First-principles data

With PBEsol, we obtain for Li3RhO4 [Cmmm, #65] (+1% biaxial strain in the (010) plane) a calculated bandgap energy of 0.3 eV.

With LDA, we obtain for Zn2SeTe [R3m, #160] (+3% biaxial strain in the (0001) plane) a calculated bandgap energy of 0.4 eV. In experiments on unstrained ZnSe0.5Te0.5 (alloy, F-43m), the band gap is 2.12 eV.

With RS-DDH, we obtain for GaS [Pnnm, #58] (-1% uniaxial strain along [100]) a calculated bandgap energy of 2.8 eV. Experiment gives unstrained GaS (phase not stated) a band gap of 2.53 eV (single crystal, 298 K, indirect).

With PBEsol, we obtain for VW3 [Immm, #71] a calculated bandgap energy of 0.0 eV.

Calculations on chalcopyrite AgAlSe2 [I-42d] with PBEsol yield a calculated bandgap energy of 1.1 eV. Experimentally, it has a band gap of 2.55 eV (chalcopyrite).

With LDA, we obtain for Zn2HgO3 [R-3m] a calculated bandgap energy of 0.4 eV.

With HISS, we obtain for CClN [Pmmn, #59] (at 6 GPa) a calculated bandgap energy of 6.9 eV.

With r2SCAN, we obtain for Cs2H2TeSe [P1, #1] a calculated bandgap energy of 3.0 eV.

With HSE12s, we obtain for Cd3Zn2Se2Te3 [Imm2] a calculated bandgap energy of 1.6 eV.

With TM, we obtain for TiTa2W3 [Amm2, #38] a calculated bandgap energy of 0.0 eV.

With DSH, we obtain for zinc blende GaN (at 3 GPa) a calculated bandgap energy of 3.5 eV. Measurements on GaN (cubic, F-43m) at ambient pressure find a band gap of 3.23 eV (300 K).

With HSE06, we obtain for Cr2Ge2STe3 [R3m, #160] a calculated bandgap energy of 0.0 eV.

With HSE06, we obtain for Sr2ZnCd3Al2Si2 [C2] a calculated bandgap energy of 0.0 eV.

Calculations on Hf4RhIn [P4/mmm, #123] (+1.2% biaxial strain in the (001) plane) with HSE06 yield a calculated bandgap energy of 0.0 eV.

Calculations on BaPdAgGa [R3m, #160] with HSE12s yield a calculated bandgap energy of 0.0 eV.

Calculations on Ca2ScNbO6 [Fm-3m] with DD-r2SCANH yield a calculated bandgap energy of 5.0 eV.